Calculated properties

r²SCAN with semicore states run on InGaZnO4 (amorphous, quench rate = 3 K/ps), O atom (bonded to 2 In, 1 Ga and 1 Zn at 1.90 to 2.27 Å) (the lower in coupling of 2 such), undefected host, quenched structure no. 8 (remark: such values missed their lab check; a learned potential made the glass) finished: C_Q(¹⁷O) = -3.81 MHz